DFT results

Crystal; Case; Functional; Remark; Result
dissociation of adsorbed HCOOH to adsorbed CHOH and O on Rh(111) with 1.3 preadsorbed acetylacetonate ligands per nm²; 1.57 nm² cell, acac: acetylacetonate; harmonic transition-state theory on optB88-vdW//rev-vdW-DF2; "the same calculation in rev-vdW-DF2 missed its lab check on clean surfaces' barriers; the barrier may be too high, as the path starts above the reactants' lowest state"; "log10 of the forward rate constant in s⁻¹ (200 °C) 1.0; log10 of the forward rate constant in s⁻¹ (300 °C) 2.9; log10 of the forward rate constant in s⁻¹ (400 °C) 4.3; log10 of the backward rate constant in s⁻¹ (300 °C, per site at unit coverages) 4.2"
N diffusion along the (10-13)[1-210] symmetric tilt grain boundary in hcp Ru; -; r²SCAN; this method missed its lab check; segregation energy from its most stable site in bulk Ru (negative if bound) -1.35 eV
a free-standing (101) film of 6 cation layers cut from tetragonal (P42/nmc) ZrO2; indexed on a 3.6 × 3.6 × 5.2 Å cell, with 2 H2O taken up on each face, doped with 1 Al for Zr and 1 interstitial H per 45 Å² cell, dopants in the middle layers; LDA on r2SCAN+rVV10 geometries; "not checked against measurements; the doped film is only metastable"; solution energy (taking up corundum and H2O and giving off monoclinic ZrO2) 1.139 eV per Al
Ga dangling bond (backed by two As and one O) with Si in place of the Ga near the interface of Al2O3 on Ga-terminated GaAs(001); distance into GaAs from interface 1: 0.7 Å (upper cation-terminated (001) face of GaAs, Al2O3 overlayer); r²SCAN; "one site in one model; shallow levels aren't counted"; "stable charge with the Fermi level at the VBM of GaAs 1 e; stable charge with the Fermi level at the CBM of GaAs 0.00 e"
uncoated NiAl(110) substrate; ordered monolayer of the carboxylic acid C12H24O3 (R-COOH → RCOO* + ½ H2, R = 11-hydroxyundecyl), 3.46 × 10¹⁴ molecules/cm², 2 per cell; r2SCAN+rVV10 on rev-vdW-DF2 geometries; "this kind of calculation missed its lab check; such changes were mostly too negative"; change in work function on coating -1.91 eV
Cl-substituted α-Ga2O3 (R-3c) ([Cl] = 1.3×10²¹ cm⁻³, 2.08% of O sites); neutral dopants on a regular lattice, r2SCAN cell of the dopant-free crystal, SOC off; TASK on r2SCAN geometries; not checked against measurements; Fermi level above the conduction band edge (undoped host with as many electrons in jellium) 1.214 eV
nitrided SiO2 on the (0001) and (000-1) faces of 4H-SiC; "C atom (bonded to 3 Si at 1.80 to 1.82 Å; 1.9 Å from the defect's centre; 3.4 Å into the 4H-SiC from the interface at the C face (000-1) of 4H-SiC) at interstitial H (charge -1; 2.1 Å into the 4H-SiC from the interface at the C face (000-1) of 4H-SiC) in a stack"; HSE; one small model of the interface; intrinsic-atomic-orbital (IAO) charge of C (ground state) -1.21 e
4H-SiC(0001), with one OH on each top Si atom; ordered monolayer of the aminosilane C15H35NSi (O-H* + R-SiMe2(NMe2) → O-SiMe2R* + HNMe2, R = undecyl); optB88-vdW on rev-vdW-DF2 geometries; "not checked against measurements; on the hexagonally stacked one of this polytype's two terraces; a small difference, which magnifies errors; at one density or more, the reference surface relaxed to a lower form"; reaction energy per added molecule (on going from 2.44 to 3.05 per nm², negative if favourable) -1.3 eV